Compound; Symmetry; Method; Energy of formation [eV per atom]; measured
MoO4Si; P-1; DFT-r2SCAN; -2.36; -
AsCu2GeSr; I4mm; DFT-r2SCAN; -0.52; -
Li2O6TeTi; Pnn2; DFT-r2SCAN; -2.19; -
BMn2Mo; Cmcm; DFT-r2SCAN; -0.21; -
GdThRu6B4; Pmmm; DFT-r2SCAN; -0.51; -
Br2Sr3Tl2; I4/mmm; r2SCAN+rVV10; -1.26; -
HMoO5TlZn; P21; r2SCAN+rVV10; -1.66; -
silver nitrite; Imm2; HSE06+D3; -0.07; formation enthalpy = -45 kJ/mol, or -0.117 eV/atom (orthorhombic, 298 K)
KC4N3; Pmmn; DFT-r2SCAN; 0.12; -
GaH2K; Cmcm; DFT-r2SCAN; -0.31; -
Sr2YN2; P-3m1; DFT-PBEsol; -1.06; -
ThP2; I4mm; DFT-r2SCAN; -1.25; -